Q: What does rev-vdW-DF2 give for the dissociation of adsorbed CO into adsorbed C and O atoms on Ru(10$\bar{1}$5) with 8.9 preadsorbed CO per nm² (1.35 nm² cell) (remark: this method missed its lab check on clean surfaces' barriers; the layer rearranges into a higher form than its reference, and a lower one may exist; the search may have missed a lower arrangement of the layer)?
A: The activation barrier from the adsorbed reactant is 1.13 eV, the reverse activation barrier from the separately adsorbed products is 0.93 eV and the energy of the transition state less that on the clean surface, both relative to the gas is 0.64 eV.

Task: estimate the r²SCAN+rVV10//rev-vdW-DF2 result for the reaction CoO(Cp)* → Co(Cp)* + O* on Co(0001) (remark: the same calculation in rev-vdW-DF2 missed its lab check; the barrier may be too low, as DFT didn't follow the whole path; the barrier may be far too high, as the path may not begin at the reactant's lowest pose).
Answer: activation barrier from the adsorbed reactant 0.82 eV

Q: What does r²SCAN+rVV10//rev-vdW-DF2 give for CH$_2$(a) → CH(a) + H(a) on the Cu(111) facet (remark: the same calculation in rev-vdW-DF2 missed its lab check)?
A: The activation barrier from the adsorbed reactant is 0.93 eV.

Task: estimate the rev-vdW-DF2 result for the surface reaction cyclo[CH$_2$CH$_2$CH$_2$CH$_2$CH$_2$CH](ads) → cyclo[CH$_2$CH$_2$CH$_2$CH$_2$CHCH](ads) + H(ads) on tetragonal MoSi$_2$(112) (Si termination) (remark: this method missed its lab check).
Answer: activation barrier from the adsorbed reactant 1.76 eV

Task: estimate the optB88-vdW//rev-vdW-DF2 result for H$_2$* dissociation to 2 H* on Mo(110) pre-covered with 8.0 H atoms/nm² (1.12 nm² cell) (remark: the same calculation in rev-vdW-DF2 missed its lab check on clean surfaces' barriers; it may split as it lands).
Answer: activation barrier from the adsorbed reactant 0.08 eV

Q: What does optB88-vdW//rev-vdW-DF2 give for the reaction CH3OH* → CH2OH* + H* on Si-terminated MnP-type RhSi(011) (axes b < a < c) (remark: the same calculation in rev-vdW-DF2 missed its lab check)?
A: The activation barrier from the adsorbed reactant is 1.52 eV and the energy of the transition state relative to the gas-phase reactant is 0.61 eV.

Q: What does rev-vdW-DF2 give for Rh(CH$_2$CHCH$_2$)$_2$(a) → Rh(CH$_2$CHCH$_2$)(CH$_2$CHCH)(a) + H(a) on the Rh(211) facet (remark: this method missed its lab check)?
A: The activation barrier from the adsorbed reactant is 0.56 eV.

Q: What does rev-vdW-DF2 give for the reaction BC* → B* + C* on Ni/Si-terminated NiSi(111) (remark: this method missed its lab check)?
A: The activation barrier from the adsorbed reactant is 1.29 eV.

Q: What does optB88-vdW//rev-vdW-DF2 give for the splitting of adsorbed C2 into 2 adsorbed carbon atoms on the silicon-terminated (10$\bar{1}$2) face of NbSi$_2$ (remark: the same calculation in rev-vdW-DF2 missed its lab check; the saddle has no imaginary mode on a rigid slab)?
A: The activation barrier from the adsorbed reactant is 1.33 eV.

Q: What does optB88-vdW//rev-vdW-DF2 give for the reaction OSiO* → SiO* + O* on Ir(211) (remark: the same calculation in rev-vdW-DF2 missed its lab check)?
A: The activation barrier from the adsorbed reactant is 1.37 eV.

Q: What does RPBE//rev-vdW-DF2 give for the dissociation of adsorbed NH$_2$ into adsorbed NH and H on the Co/Si-terminated CoSi(100) surface?
A: The activation barrier from the adsorbed reactant is 1.62 eV.

Q: What does RPBE//rev-vdW-DF2 give for the reaction Al(CH3CH(CH2)CH3)(N(CH3)2)* → Al(N(CH3)2)* + CH3CH(CH2)CH3* on Al-terminated Al3Ta(110)?
A: The activation barrier from the adsorbed reactant is 1.16 eV.

Q: What does rev-vdW-DF2 give for the elementary step cyclo[CH(SiCl)CHCHCHCH]_ads → Cp_ads + SiCl_ads at the silicon-terminated Mo$_3$Si(110) surface (remark: this method missed its lab check; the barrier may be far too high, as the path may not begin at the reactant's lowest pose)?
A: The activation barrier from the adsorbed reactant is 0.73 eV.

Q: What does RPBE//rev-vdW-DF2 give for CNH$_2$* → NH$_2$* + C* on the Si/Ti-terminated C54-TiSi$_2$(131) surface (a < b < c) (remark: the surface itself rearranges)?
A: The activation barrier from the adsorbed reactant is 1.14 eV.

Q: What does rev-vdW-DF2 give for dissociation of adsorbed CH$_3$C(CH$_3$)N into CH$_3$C(CH$_2$)N* and H* on Si-terminated TaSi$_2$(10$\bar{1}$2) (remark: this method missed its lab check)?
A: The activation barrier from the adsorbed reactant is 1.14 eV.

Task: estimate the r²SCAN+rVV10//rev-vdW-DF2 result for SiCl$_2$OC(CH$_3$)(CHC(CH$_3$)(O))* → SiClOC(CH$_3$)(CHC(CH$_3$)(O))* + Cl* on Si-terminated NiSi$_2$(111) (remark: the same calculation in rev-vdW-DF2 missed its lab check).
Answer: activation barrier from the adsorbed reactant 0.71 eV